Calculations on the band of the bend of SiH bonded to Si (mixed with the bend of SiH bonded to three Si; one mode per cell) at the reacting site after the step SiH2Cl* → SiH* + HCl(g) (at two bonded surface atoms (Si-SiH2Cl and Si-H)) on H/Si(110) (H-capped everywhere but the reacting site) (cell area 1.3 nm²) with GGA-PBEsol (remark: not checked against measurements; the product may have lower forms; rough, from few k-points) yield an IR intensity per cell summed over both in-plane directions of 110 km/mol.
With GGA-PBEsol, we obtain for the band of the rock of CH3 bonded to O (4 modes per cell) at the reacting site after the step O-H* + SiPh(OMe)3 → O-SiPh(OMe)2* + MeOH on α-cristobalite SiO2(101) with 4.9 single silanols per nm² (1.6 nm² cell) (remark: not checked against measurements; the product may have lower forms; rough, from few k-points) an IR intensity per cell summed over both in-plane directions of 75 km/mol.